DFT results

Task: estimate the PET-OMat-S (machine-learned potential) result for Co1 Pt4 Ru2 Ti1 (space group P4/mmm, no. 123) (remark: not the ground state; without LO-TO splitting).
Answer: highest zone-center phonon 256 cm⁻¹